{"compound": "Sc5Si2Te2", "space_group": "Cmcm", "method": "r2SCAN, quasi-harmonic to first order", "mean linear thermal expansion coefficient at 300 K from r2SCAN [10⁻⁶/K]": 13.2, "mean α_L (r²SCAN, 300–1000 K) [10⁻⁶/K]": 14.1, "r2SCAN Grüneisen parameter γ at 300 K": 1.41, "r2SCAN thermal pressure coefficient at 300 K [MPa/K]": 2.44}
{"compound": "SrAs2O6", "space_group": "P-31m, #162", "method": "DFT-PBEsol", "magnetic moment per atom [Bohr magnetons per atom]": 0.00}
{"compound": "Mg2OTe", "space_group": "Pmmn, #59", "method": "DFT-HSE06", "magnetic moment per atom [Bohr magnetons per atom]": 0.00}
{"compound": "Pm3Er", "space_group": "P6_3/mmc, #194", "method": "DFT-PBEsol", "atomic volume [Å³ per atom]": 31.8}
{"compound": "Nd2Te4O11", "space_group": "C2/c", "system": "(001) surface", "method": "DFT-r2SCAN", "remark": "4f levels left out", "ionisation energy [eV]": 5.77}
{"compound": "Fe3AlSi2", "space_group": "P4/mmm, #123", "system": "(110) surface plane, non-spin-polarized", "method": "DFT-r2SCAN", "work function φ [eV]": 4.84}
{"compound": "CsLi6NbO6", "space_group": "R-3m", "method": "DFT-HSE06", "calculated E_g (direct) [eV]": 5.57, "ρ [g/cm^3]": 4.12, "formation energy with respect to competing phases [meV atom⁻¹]": 30}
{"compound": "CaCdZn2O4", "space_group": "I-42m, #121", "system": "(110) surface plane", "method": "DFT-r2SCAN", "ionisation energy [eV]": 5.69}
{"compound": "KSnO2", "space_group": "P-1, #2", "method": "r2SCAN+rVV10", "κ_L along the highest-κ direction at 300 K (r2SCAN, BTE) [W/(m K)]": 4.22}
{"compound": "Li5Cu2Ni3O10", "space_group": "P-1", "system": "gap: HSE06, wavelength: 248, period: 100, width: 30, height: 150", "method": "r2SCAN with the gap of HSE06, with independent particles", "real part of the film's complex refractive index at 248 nm": 2.30, "imaginary part of the film's refractive index at 248 nm": 1.66}
{"compound": "Ba2GeSe", "space_group": "Cmcm", "method": "DFT-r2SCAN", "compression modulus [GPa]": 33}
{"compound": "Be4Te3Se", "space_group": "P-4m2, #115", "method": "Boltzmann equation in r2SCAN+rVV10", "r2SCAN BTE coherent share of κ_lat at 300 K [%]": 0.18, "ratio of largest to smallest principal lattice thermal conductivity at 300 K from the phonon Boltzmann equation at the r²SCAN level": 1.42, "κ_lat along the lowest-conductivity axis (T = 300 K, BTE, r²SCAN) [W/(m K)]": 33.13, "mean phonon Γ/ω at 300 K (r2SCAN BTE) [%]": 0.31, "direction-averaged lattice contribution to the thermal conductivity at 300 K from Boltzmann transport theory at the r2SCAN level [W/(m K)]": 42.31, "direction-averaged lattice thermal conductivity κ_L for 20 nm grains at 300 K from dispersion-corrected r2SCAN [W/(m K)]": 6.41}